* Pt3Ni, thin (100)-oriented layer, approximately 8 Å thick, with V on the outermost Ni sites: PBEsol mean distance to the nearest neighbour 2.621 Å, height between the outermost atoms 5.780 Å, distance from a replaced site to the nearest atom of the rest of the film 2.555 Å
* InAl5As6 [C2], substitutional magnesium impurity at the indium site (Mg_In), 1/4 substitution: PBEsol substitution energy 0.22 eV
* Zr4AsN3 [Pm-3m]: PET-OMAD-S (machine-learned potential) elastic Debye temperature 522.2 K
* Cd5Zn2S7 [Cm]: HSE06 calculated widest gap near the Fermi level 2.328 eV, calculated gap between filled and empty levels 2.328 eV
* LiMnF4 [P21/c]: HSE06 magnetic moment 0.67 μB/atom
* TlHF2 [I4/mcm], (100) surface, 11.7 Å film: LDA (remark: doubtful: it includes the strain energy of another functional's geometry) surface energy 0.25 J/m2
* Ga3B5N4As4 [Cm], neutral As-on-B antisite (site 1 of 5), 32-atom cell: AM05 density of states within about 0.4 eV of the Fermi level 0.094 states/eV per atom
* inverse spinel Co2TiO4 [Imma], neutral titanium-on-cobalt antisite (Ti_Co) (6-fold site), 28-atom supercell, referenced to the pure elements: PBEsol (remark: not the ground state) formation energy -5.74 eV
* ZnHg7Se2Te4S2 [P1]: Stillinger-Weber (force field) transverse speed of sound in a polycrystal 1.451 km/s, elastic Debye temperature 157.9 K
* VFeGa [I4mm], (110) surface, 14.1 Å film: PBEsol surface energy 2.03 J/m2
* Zn2SSe [Cm], neutral selenium vacancy (V_Se) (site 1 of 4), 32-atom host supercell: r2SCAN mean outward shift of the defect site's first shell of neighbours -0.264 Å, largest shift of a host atom 0.757 Å
* ThNiAl [P-62m], (10-10) face, slab thickness = 6.0 Å: PBEsol calculated band gap 0.00 eV
* NaBaHgBi [F-43m], neutral Hg vacancy, 32-atom cell, from the pure elements: optB88-vdW (remark: doubtful: it includes the strain energy of another functional's geometry) formation energy 0.73 eV
* Sr3Pd7Al2 [C2/m], neutral strontium vacancy (V_Sr) (16-fold site), 36-atom supercell, referenced to the pure elements: MACE-MPA-0 (machine-learned potential) formation energy 1.72 eV
* VMo4Ge3 [I4/mcm]: vdW-DF3-opt1 density of states within about 0.4 eV of the Fermi level 0.641 states/eV per atom
* Ta2Ru3Co3 [P-4m2], substitutional platinum impurity at the cobalt site (Pt_Co) (next to 4 Co, 4 Ru and 4 Ta), 1/12 substitution: LDA density of states within about 0.4 eV of the Fermi level 1.085 states/eV per atom
* ScI3 [R-3], isolated sheet, 4 layers thick: WC electron affinity 4.10 eV
* Mg2SnGeO6 [C2/m]: HSE06 (remark: doubtful: two programs disagree under PBEsol) calculated band gap 4.26 eV
* Ca2IrSn8 [P4/mmm], neutral calcium-on-tin antisite (Ca_Sn) (site 3 of 3), 33-atom host supercell: PBEsol density of states within about 0.4 eV of the Fermi level 0.420 states/eV per atom
* Ba2Ag3InAl4 [P-4m2]: HSE06 density of states within about 0.4 eV of the Fermi level 0.473 states/eV per atom
* BaAgSF [P4/nmm], (100) face, slab thickness = 12.6 Å: r2SCAN electron affinity 2.30 eV
* Y8GaTe4S3 [R-3m], Se substituting for Te (site 1 of 2), 1 in 8: r2SCAN density of states within about 0.4 eV of the Fermi level 0.359 states/eV per atom
* β-AgGaO2, substitutional aluminum impurity at the gallium site (Al_Ga), 1/8 substitution: r²SCAN+rVV10 substitution energy -3.02 eV
* Ba2Cu3Se2O2 [I4/mmm], (100) face, slab thickness = 6.0 Å: HSE06 (remark: doubtful) density of states within about 0.2 eV of the Fermi level 0.146 states/eV per atom
* ScTi3, (001) film, about 9 Å thick ({0001} on the underlying hexagonal axes), with Sn for the outermost Sc: r2SCAN (remark: doubtful) work function 4.31 eV
* Ag3Te [P63/mmc], (0001) face, slab thickness = 7.1 Å: PBEsol density of states within about 0.2 eV of the Fermi level 0.397 states/eV per atom
* alpha-cristobalite SiO2, substitutional platinum impurity at the silicon site (Pt_Si), 1/8 substitution: HSE06 substitution energy 10.23 eV
* IrPt2 [P-3m1], (10-10) surface, 12.0 Å film: r2SCAN surface energy 2.09 J/m2
* CsRbAu2 [Amm2]: PET-OMat-S (machine-learned potential) volume 40.1 Å³/atom
* Ga5PAs3Sb [Imm2], (010) face, slab thickness = 8.1 Å: r²SCAN+D3(BJ) (remark: doubtful: it includes the strain energy of another functional's geometry) surface energy 0.82 J/m2
* Zr3Ti3GaSb2 [P-62m]: LDA density of states within about 0.4 eV of the Fermi level 0.636 states/eV per atom
* La5YAs6 [C2/m]: vdW-DF3-opt1 (remark: doubtful: it includes the strain energy of another functional's geometry) formation energy -1.57 eV/atom